Calculated properties

formula  system  method  remark  result
tetragonal (P42/nmc) Hf0.5Zr0.5O2 with Si on 3.12% of the cation sites and Ce on 3.12% of the cation sites  stress-free, one quasi-random Hf15Zr15SiCeO64 cell  r2SCAN+rVV10  this method missed its lab check; the tetragonal cell is distorted, and is tetragonal only on average  mean static relative permittivity at constant strain 38.8; lowest principal clamped static permittivity ε^S 19.7; intermediate principal component of the static permittivity tensor (clamped) 42.0; maximum principal static dielectric constant, strain-clamped 54.9
polar orthorhombic ZrO2 (space group Pca2_1) with 6.25% of the cations replaced by Y and 3.12% by W  stress-free, one quasi-random Zr29Y2WO64 cell  PBEsol  -  mean static relative permittivity at constant strain 27.1; static dielectric constant along the long a axis at fixed strain 23.1; ε22(0), electronic plus ionic, at fixed strain 29.9; clamped static relative permittivity along the polar axis c 28.2
Hf0.5Zr0.5O2 with the monoclinic P21/c structure and 12.5% cationic substitution by Ti  clamped to the polar phase's (001) plane at -2% biaxial strain, in its own lowest orientation, one quasi-random Hf14Zr14Ti4O64 cell  r2SCAN  not checked against measurements  mean static relative permittivity at constant strain 20.4; strain-clamped static relative permittivity normal to the film, longest cell axis out of plane and unique twofold axis in plane 16.6; mean electronic dielectric constant 4.98; lowest principal clamped static permittivity ε^S 16.0; intermediate principal component of the static permittivity tensor (clamped) 22.4; maximum principal static dielectric constant, strain-clamped 22.9
Sr5Ti4O13:La,Al (RP structure, 2 La_Sr and 2 Al_Ti per 2 f.u.)  lowest arrangement found, stress-free, space group P-1, the ideal Ruddlesden-Popper cell's axes a ≤ b, single domain at 0 K and fixed strain  LDA  the same calculation in r2SCAN+rVV10 missed its lab check  mean static dielectric constant ε0 49.3; εs along a 59.9; εb(0) 60.0; εc(0) 28.0
Pr-doped polar orthorhombic HfO2 (Pca2₁) with Pr on 18.8% of cation sites and charge-compensating vacancies on 4.69% of O sites  stress-free, one quasi-random Hf26Pr6O61 cell  HSE06  the polar phase is strongly distorted  mean static relative permittivity at constant strain 23.3; static dielectric constant along the long a axis at fixed strain 21.6; ε22(0), electronic plus ionic, at fixed strain 23.9; clamped static relative permittivity along the polar axis c 24.3
monoclinic (P21/c) Hf0.5Zr0.5O2 with Zn on 3.12% of the cation sites and compensating vacancies on 1.56% of the O sites  clamped to the polar phase's (111) plane at +2% biaxial strain, in its own lowest orientation, one quasi-random Zr16Hf15ZnO63 cell  r2SCAN  not checked against measurements  mean static relative permittivity at constant strain 20.2; static εzz at fixed strain, z along the film normal, the long axis at about 55° and the twofold axis at about 55° to z, and z within the obtuse angle 21.3; mean electronic dielectric constant 4.81; lowest principal clamped static permittivity ε^S 17.1; intermediate principal component of the static permittivity tensor (clamped) 21.3; maximum principal static dielectric constant, strain-clamped 22.1
rock-salt MgO with 4 Sc for Mg and 2 Mg vacancies per 16 formula units  lowest arrangement found, stress-free, space group C2/m, pseudocubic axes a ≤ b ≤ c, single domain at 0 K and fixed strain  PBEsol  the same calculation in r2SCAN+rVV10 missed its lab check; r2SCAN+rVV10 misses the rise in permittivity seen in real (Be,Mg)O films  mean static dielectric constant ε0 13.9; εs along a 13.9; εb(0) 13.9; εc(0) 13.9
polar orthorhombic HfO2 (space group Pca2_1) with 6.25% of the cations replaced by Sr and 12.5% by Nb  stress-free, one quasi-random Hf26Nb4Sr2O64 cell  PBEsol  -  mean static relative permittivity at constant strain 26.6; static dielectric constant along the long a axis at fixed strain 22.6; ε22(0), electronic plus ionic, at fixed strain 30.8; clamped static relative permittivity along the polar axis c 26.4